crystal, space group, system, theory, formation energy [eV/atom], lab value
Ba6 Na2 O15 Si4, #14, -, DFT (r2SCAN), -3.11, -
Co3 Ni1 O8, #166, -, r2SCAN+U+rVV10, -0.77, -
Al1 Au1 V6, #200, -, DFT (r2SCAN), -0.16, -
Ag2 F4 Ni1, #55, -, DFT (r2SCAN), -1.65, -
Fe1 O56 P16 W7, #2, -, r2SCAN+U, -2.33, -
perovskite-type LuRh3B, -, -, DFT (r2SCAN), -0.85, -
Ca1 Ga16 Ge8 N32 Zn7, #121, -, r2SCANh, -0.52, -
Sc4CSe3, Cmmm, -, DFT (r2SCAN), -1.61, -
Cd1 Mg2 O4 Zn1, #121, -, DFT (r2SCAN), -2.12, -
Li5 Ni5 O12 Sn2, #5, -, hybrid DFT (HSE06), -1.69, -
Ba2Ti3Nb4O18, P21/c, -, hybrid DFT (HSE06), -3.04, -
As2 Ce1 Pd3, #12, -, DFT (r2SCAN), -0.89, -
Ba2MgB6O12, R-3, -, hybrid DFT (HSE06), -2.76, -
La2 Mo2 O7, #58, -, r2SCAN+U, -2.85, -
Er2 Mg1 Te4, #227, -, r2SCAN+rVV10, -1.46, -
Cu7GaAl4, C2/m, -, DFT (r2SCAN), -0.16, -
Sc3ZrN4, Pm-3m, -, DFT (r2SCAN), -2.17, -
Cu2 Ge1 S3 Te1 Zn1, #1, -, r2SCAN+rVV10, -0.44, -
Ba1 Cd1 Ge1 Te4, #40, -, DFT (r2SCAN), -0.81, -
Ag20 Au15 Mn1, #25, -, DFT (r2SCAN), -0.07, -
Co4Pt, P21/m, -, r2SCAN+rVV10, -0.06, -
La4Ga2Sn5, P2/m, -, DFT (r2SCAN), -0.81, -
Cl1 Dy1 F2, #63, -, optB86b-vdW, -3.72, -
O5 Pb2 U1, #15, -, r2SCAN+rVV10, -2.33, -
Ba1 In2 Y1, #123, -, r2SCAN+rVV10, -0.59, -
anatase TiO2, I41/amd, -, DFT (r2SCAN), -3.33, "formation enthalpy = -939.7 kJ/mol (anatase, 298 K)"
P2 Sr2 Zn1, #36, no spin, HSEsol, -1.06, -
Br1 H1 K2 Se1, #11, -, r2SCAN+rVV10, -1.28, -
In4AsSe3, I4/mmm, -, r2SCAN+rVV10, -0.50, -
Be8 Cd15 O24 Pd1, #1, -, DFT (r2SCAN), -1.70, -
Hf6 Zn7, #166, -, DFT (r2SCAN), -0.26, -
C1 O5 Ti4, #12, -, DFT (r2SCAN), -2.77, -